Computed values

HfZrO4 [Pc], Mg on Hf's site, polar orthorhombic phase, Hf and Zr in alternate (001) planes, charge -1, C1 symmetry / r²SCAN / mean distance from Mg to 5 O neighbours (for the defect's Mg) 2.121 Å / net spin moment 1 μB